Computed values

HSE06 hybrid DFT run on Lu2Te4O11 (C2/c) finished: theoretical least direct gap = 4.69 eV, theoretical band gap with spin-orbit coupling = 4.58 eV, theoretical least direct gap with spin-orbit coupling = 4.65 eV
HSE06 hybrid DFT run on LiTlInCl6 (P312, #149) finished: theoretical least direct gap = 0.82 eV
HSE06 hybrid DFT run on Ag3Mg2USe6 (C2/m) finished: theoretical least direct gap = 1.53 eV
HSE06 hybrid DFT run on CsYBeSe3 (Cmcm, #63) finished: theoretical least direct gap = 3.02 eV, theoretical band gap with spin-orbit coupling = 2.86 eV
HSE06 hybrid DFT run on SrGa3Al9O19 (P63/mmc, #194) finished: theoretical least direct gap = 5.32 eV, theoretical band gap with spin-orbit coupling = 5.32 eV
r²SCAN+rVV10 run on DyYS2Br2 (Pmm2, #25) (remark: 4f levels left out) finished: theoretical least direct gap = 3.18 eV
HSE06 hybrid DFT run on CsPrCdTe3 (Cmcm, #63) (remark: 4f levels left out) finished: theoretical least direct gap = 2.22 eV, theoretical band gap with spin-orbit coupling = 1.90 eV, theoretical least direct gap with spin-orbit coupling = 1.98 eV
HSE06 hybrid DFT run on InCrSe3 (P21/m, #11) finished: theoretical least direct gap = 1.56 eV